Calculated properties

crystal, symmetry, system, method, result
alpha-germanium, -, "S_Ge–S_Ge center, at the measured lattice, charge +2, D3d symmetry, atom: the other of the defect's two S, with 3 Ge as neighbours", r²SCAN, on-site force constant along the stiffest axis (all other atoms fixed) 8.50 eV/Å²; self-force constant along the middle principal axis with the rest of the lattice frozen 8.49 eV/Å²; on-site force constant along the softest direction (all other atoms fixed) 4.40 eV/Å²
α-Al2O3, R-3c, "Au on Al's site, charge -1, spin 1/2, about C1 symmetry, nucleus: O with 3 Al at 1.80 to 1.94 Å and 1 Au at 2.05 Å, 2.05 Å from the atom with the most spin", HSE, isotropic ¹⁷O hyperfine constant A_iso -48.0 MHz; anisotropic ¹⁷O hyperfine coupling constant b (A∥ = a + 2b) -20.8 MHz; spin density integrated over the atom's Voronoi cell 0.114 electrons; N_s↑ − N_s↓ in the atom's PAW sphere 0.006 electrons; site-projected net spin of p character (PAW sphere) 0.098 electrons